Task: estimate the r2SCAN+D3(BJ) result for Bi substituting for Se in Ta2CrS5Se in Cm (1 in 4) (remark: doubtful: the average over energy may be far from the value at the Fermi level itself, and can even change the other way).
Answer: spin polarization around the Fermi energy -69.22 %

Task: estimate the PBEsol result for a (100)-oriented surface of TaGeSb in P4/nmm, no. 129 (slab thickness = 5.6 Å).
Answer: density of states within about 0.2 eV of the Fermi energy 0.851 states/eV per atom